Computed values

## aqueous conversion of [WO2(C4H4O6)(OH)]⁻ (distorted octahedral, singlet, ligand bound by 1 alcohol O and 2 carboxyl O, protonated at alcohol O and carboxyl O) to [WO(C4H3O6)(OH)2]⁻ (octahedral, singlet, ligand bound by 2 alcohol O and 1 carboxyl O, protonated at carboxyl O), balanced by liquid water; ligand, in any protonation state: L-tartrate
PBE0-D3(BJ)/SMD//B3LYP-D4 with no outer waters results
remark: not checked against measurements
standard free energy change ΔG° at 25 °C: 2.9 kJ mol⁻¹

## diamond cubic Si in Fd-3m, N on Si's site next to Zn on Si's site, charge 0, spin 1/2, about Cs symmetry, nucleus: Si with 3 Si at 2.32 to 2.36 Å and 1 Zn at 2.48 Å, with the most spin, mean of 2 alike
HSE06 hybrid DFT results
remark: the isotropic part lacks core polarization
²⁹Si principal hyperfine coupling constant (smallest in magnitude): -57.0 MHz
²⁹Si A-tensor principal component of second-largest magnitude: -58.7 MHz
largest-magnitude principal value of the ²⁹Si hyperfine tensor: -130 MHz

## bare CoSi2(111), ending in a Si-Co-Si trilayer, surface Si atom (bonded to 3 Co and 3 Si, and to N of the adsorbate; level with the adsorbate-free surface's top heavy atom) beside intact adsorbed tBuNH2, coverage 0.91 per nm²
PBEsol ΔSCF on r²SCAN+rVV10 geometries results
remark: its lab check passed, but had no case like this
Si 2p3/2 core-level binding energy relative to E_F (calibrated against one experimental peak): 99.67 eV
ΔE_B(Si 2p3/2) relative to the substrate line: 0.09 eV

## a-InGaZnO4 model prepared by cooling at 3 K/ps, O atom (bonded to 1 Ga and 2 Zn; 3.08 Å from the defect) at an O vacancy (charge 0; the missing O was bonded to 1 In, 1 Ga and 2 Zn; nearest metals Ga at 1.7 Å, Zn at 1.7 Å, In at 2.6 Å, Zn at 2.8 Å and Ga at 3.7 Å)
r2SCAN meta-GGA results
remark: such values missed their lab check; a learned potential made the glass
¹⁷O quadrupole coupling constant (C_Q): 4.64 MHz
EFG asymmetry parameter η: 0.75

## wurtzite ZnO, vacancy-assisted diffusion of substitutional Mg on Zn sites, path: the lowest for long-range travel within one plane, charge -2
GGA-PBEsol results
remark: a rival form or path lies close; not checked against measurements
migration volume ΔV_m = ∂E_m/∂P: -0.9 Å^3
rate of change of the diffusion barrier with equibiaxial tensile strain in the (001) plane: -4 meV/%
(∂E_m/∂ε)_min over orientations, uniaxial stress along [100], tension positive: -12 meV/%
max. dE_m/dε over orientations (uniaxial stress ∥ [100], tensile ε > 0): 4 meV/%

## Mg-doped tetragonal (P42/nmc) Hf0.5Zr0.5O2 with Mg on 9.38% of cation sites and compensating vacancies on 4.69% of O sites, zero stress, one Zr15Hf14Mg3O61 special quasirandom structure (SQS)
r²SCAN+rVV10 results
remark: not checked against measurements
bulk modulus K (VRH): 202 GPa
VRH shear modulus: 75 GPa

## polar Pca2₁ Hf0.5Zr0.5O2 containing Sr on 6.25% of cation sites together with compensating O-site vacancies on 3.12% of O sites, zero stress, single Hf15Zr15Sr2O62 SQS, lowest-energy unconstrained switching path found, 32 f.u. reversed
DFT-LDA results
remark: not checked against measurements
switching barrier E_b: 23.1 meV per formula unit

## an isolated pair of neutral Ga and Kr atoms, lowest electronic state found, relative to the separate atoms
scalar-relativistic CCSD(T) results
remark: not checked against measurements
energy relative to the separated atoms at R = 1.4 Å: 27.56 eV
energy relative to the separated atoms at R = 1.5 Å: 19.11 eV
energy relative to the separated atoms at R = 1.6 Å: 13.36 eV
energy relative to the separated atoms at R = 1.8 Å: 6.693 eV
energy relative to the separated atoms at R = 2 Å: 3.463 eV
energy relative to the separated atoms at R = 2.2 Å: 1.824 eV

## splitting of the silicon–chlorine bond of Si(SiH3)3–Cl (a cluster mimicking silicon etched with a halogen) by solvent water with assistance from NH3, plus 3 explicit H2O, etchant conc. 1 M, proceeding associatively
ωB97M-V/SMD//B3LYP-D4 results
remark: this method missed its lab check; the change with temperature is unreliable; rough, as its top isn't a saddle
Gibbs free energy of activation ΔG‡ at 80 °C for the greatest climb from the reactants or any previously reached minimum: 39.5 kJ mol⁻¹
log10 of the Eyring rate constant per bond (s⁻¹) at 80 °C and 1 M etchant: 7.0

## wurtzite GaN with Be on 8.33% of the cation sites and O on 8.33% of the anion sites, stress-free, one quasi-random Ga44Be4N44O4 cell
r²SCAN+rVV10 results
V/N_cation: 22.03 Å^3
ratio of the c to the a lattice parameter: 1.625
mean dimensionless internal parameter, u: 0.3760

## porous OSG (SiCOH) network of composition Si27C18O45H54 with three Si atoms for every two methyl groups, reaction Si-O + H2O → Si-OH + H-O of one molecule with one Si-O bond, representative scissile bond of 1.63 Å, attacked Si center bearing 3 O and 1 C, departing O 2-fold coordinated by Si with a bond angle of 133°
r²SCAN on r²SCAN+rVV10 geometries results
remark: not checked against measurements; the glass is a bond-switching model
insertion energy of the intact molecule from the gas phase to a site beside the bond in the empty glass: -0.21 eV

## 3C-SiC, Co_C defect, relaxed off-site Co, interstitial–vacancy-like configuration, defect charge +1
HSE06 (partly with r²SCAN force constants) + T-matrix results
remark: not checked against measurements; the defect's scattering is probably a little low; a weak resonance can come from the cell's size; from a small supercell, whose images affect the defect strongly; rough, as a distortion around the defect is nearly unstable
resonance frequency for phonon scattering: 2.8 THz

## clean (0001) surface of ruthenium, surface Ru atom (bonded to 9 Ru, and to O and C of the adsorbate; level with the adsorbate-free surface's top heavy atom; one of 2 alike) beside intact adsorbed CoCp(CO)2, adsorption density 0.99 nm⁻²
PBEsol ΔSCF on r²SCAN+rVV10 geometries results
remark: its lab check passed, but had no case like this; at best metastable, as a reacted form is lower
Ru 3d5/2 core-level binding energy relative to E_F (calibrated against one experimental peak): 279.92 eV
ΔE_B(Ru 3d5/2) relative to the substrate line: -0.08 eV

## Mo in Im-3m, No. 229, [01-1]-oriented step edge, as found on vicinal surfaces inclined toward (111), on the (211) face, unreconstructed monolayer-high step modeled by a (533) vicinal slab with 14.4 Å terraces, at the Mo site having 7 neighbors within a radius of 3.25 Å
GGA-PBEsol results
displacement Δz from the ideal bulk site along the outward normal of the vicinal surface: -0.26 Å
average relative bond-length change Δd/d_bulk: -4.5 %
centre of the occupied d band (ε_d − E_F): -2.09 eV

## amorphous Si3N4 surface with 4.3 NH2 nm⁻² and 4.3 NH nm⁻², reaction [C7H5O2]* + Ru(EtCp)2 → EtCp* + [C7H5O2]Ru(EtCp) (Ru(EtCp)2 = bis(ethylcyclopentadienyl)ruthenium) at a full inhibitor layer of benzoic acid (bound by PhCOOH + NH2* → C7H5O2* + NH3; 4.3 per nm²), 1.16 nm² supercell, gas pressure 10 Pa
transition-state theory on optB88-vdW//r²SCAN+rVV10 results
remark: not checked against measurements; from a constrained structure, not a true saddle; its edge-sharing tetrahedra may be unusually reactive; one patch of a glass that a learned potential made; the slab has a lower form; with estimated vibrations
common logarithm of the forward reaction rate coefficient (per second, from the adsorbed state) at 250 °C: -92.0

## bare platinum(111), reaction RuCp2 → Ru(C5H5)* + C5H5* (RuCp2 = bis(cyclopentadienyl)ruthenium), in-plane cell area 1.07 nm²
rev-vdW-DF2//r²SCAN+rVV10 results
remark: r2SCAN+rVV10 missed its lab check on barriers; a higher saddle may lie on the way; its electronic state is in doubt
transition-state energy relative to the separated reactants: -1.58 eV

## amorphous In-Ga-Zn-O (In:Ga:Zn = 1:3:6), Zn atom (bonded to 4 O; 3.68 Å from the defect) (the lower in coupling of 2 such) at an O vacancy holding one H (charge -1; as H on metal; the missing O was bonded to 1 Ga and 3 Zn; nearest metals Zn at 1.4 Å, Zn at 1.4 Å, Zn at 1.6 Å, Zn at 3.4 Å and Zn at 3.4 Å)
r2SCAN meta-GGA results
remark: such values missed their lab check; a learned potential made the glass; metals trap two of the electrons, and in HSE06 such forms are almost never as stable as charge +1
C_Q (e²qQ/h) of ⁶⁷Zn: 19.5 MHz
EFG asymmetry parameter η: 0.34

## the reaction CoH(PF3)4(g) + 1/3 Si3H8(g) → CoSi(s) + 4 PF3(g) + 11/6 H2(g)
ωB97M(2) with measured sublimation enthalpies and rev-vdW-DF2's formation energy of the solid results
remark: the same calculation in ωB97M-V missed its lab check
heat of reaction at 298 K (ΔH): 2.57 eV

## a-SiO2 with an OH site density of 4.1 sites/nm², reaction O-H* + Zr(NMe2)4 → O-Zr(NMe2)3* + HNMe2 (with further changes of bonds; Zr(NMe2)4 = tetrakis(dimethylamido)zirconium), in-plane cell area 1.45 nm²
r²SCAN+rVV10 results
remark: one patch of a glass that a learned potential made; other bonds change too; the slab has a lower form
interatomic distance across the newly formed Zr–O bond in the relaxed product: 1.97 Å

## slab model of the tetragonal HfO2 (001) surface (P42/nmc, free-standing, 5 cation layers), Miller indices referred to a 3.6 × 3.6 × 5.2 Å cell, clean surface
r²SCAN+rVV10 results
remark: not checked against measurements; it may have no barrier to the lower form; only metastable
average metal–oxygen bond distance for surface O bonded to 2 cations: 2.02 Å
average Bader charge on surface O atoms bonded to 2 cations: -1.26 e
average metal–oxygen bond distance for surface O bonded to 4 cations: 2.24 Å
average Bader charge on surface O atoms bonded to 4 cations: -1.33 e

## the aqueous equilibrium [In(HO2)(H2O)5]²⁺ ⇌ [In(HO2)(OH)(H2O)4]⁺ + H⁺, ligand, in any protonation state: peroxide
DLPNO-CCSD(T)/CBS//B3LYP-D4 plus ωB97M-V/SMD solvation with no outer waters and a literature proton hydration energy results
remark: the same calculation in ωB97M-V/SMD missed its lab check; the method's mean absolute error on like measurements is 4.4 log units
pK_a at 25 °C: 1.0

## cubic CdS in F-43m, No. 216, Cl_S defect
r2SCAN meta-GGA results
QTAIM charge of the Cl atom with the defect in the +1 charge state: -0.66 e

## SiH2(NMe2)2 adsorbed on bare NiAl(110), undissociated, 1.08 molecules/nm²
r²SCAN+rVV10 results
net QTAIM charge of the adsorbate: -0.36 e
ΔΦ: -1.54 eV

## gaseous AlBr3(NCMe), NCMe: acetonitrile
PBE0-D3(BJ) results
coordination bond length Al-Br, central atom to ligand: 2.267 Å
coordination bond length Al-N, central atom to ligand: 1.967 Å
q_IAO of the central Al: 0.80 e
QTAIM atomic charge q(Al) at the central atom: 2.39 e